When a neutral vacant Ta site (9-fold site) in T2-Ta5B2Si (32-atom cell, from the pure elements) is calculated with PBEsol, the E_form is 4.80 eV.
We ran PBEsol on BaSr2Fe2SnO9 (P-3m1, No. 164) and found that its V/N is 12.1 Å^3/atom.
We ran vdW-DF-cx on the (001) surface of CoNi5 (P2/m) (12.0 Å film) (remark: doubtful: it includes the strain energy of another functional's geometry) and found that its γ_surf is 2.63 J/m2.
When the (010) surface of Sc3AsTe3 (P21/m) (9.9 Å film) is calculated with LDA (remark: doubtful: it includes the strain energy of another functional's geometry), the γ_surf is 0.87 J/m2.
We ran r2SCAN on the (100) face of IrGeSe (P21, No. 4) (11.2 Å film) and found that its valence band maximum below the vacuum level is 5.06 eV.
We ran optB86b-vdW on a neutral vacant Ti site (site 2 of 2) in WTi2IrO8 (Cmm2, No. 35) (24-atom cell) and found that its density of states within about 0.4 eV of the Fermi energy is 0.386 states/eV per atom.
We ran PET-OMat-S (machine-learned potential) on Zn-site Co in kesterite Cu2ZnGeTe4 (1 in 4) and found that its ΔE_sub is 1.15 eV.
When the (101) face of V8W (I4/mmm, No. 139) (11.3 Å film) is calculated with r2SCAN+D3(BJ), the γ_surf is 3.43 J/m2.
We ran r2SCAN on Mg-site Sn in MgSc2Au4Al (R-3m, No. 166) (1 in 4) and found that its a is 4.680 Å, its cell length c is 22.89 Å, its mean dopant-site bond length (CN = 8) is 3.000 Å and its relative change in volume per atom is 0.731 %.
When the (311) face of L12 VRh3 (4.5 Å film) is calculated with HSE06 (remark: doubtful: it includes the strain energy of another functional's geometry), the γ_surf is 2.48 J/m2.
When a neutral vacant Cs site in Cs2CdNiF6 (Fm-3m, No. 225) (30-atom cell, from the pure elements) is calculated with r2SCAN (remark: not the ground state; doubtful: the run may have ended in a false, metastable or unconverged electronic or spin state), the E_form is 5.67 eV.
We ran rVV10 on the (11-20) face of hcp Sn (P63/mmc, No. 194) (8.4 Å film) (remark: doubtful) and found that its density of states within about 0.2 eV of the Fermi energy is 0.494 states/eV per atom.